compound; space group; functional; wavenumber of the lowest-lying optical phonon at the Brillouin zone centre (negative if imaginary) [cm⁻¹]
HfZrAu2; P4mm; hybrid DFT (HSE06); 95.63